VCr2C2 [Cmcm]
functional: GGA-PBE
formation energy: -0.2 eV per atom

hexagonal NpCoB$_{4}$ (neptunium cobalt boride) [P6/mmm]
functional: r²SCAN
magnetic moment: 0.0 μB per atom

Hg3O2 [P21/c]
functional: r2SCAN+rVV10
shear modulus: 11.9 GPa
Young's modulus: 32.6 GPa

AlF3·H2O [Cm]
functional: r2SCAN+rVV10
magnetic moment: 0.0 μB per atom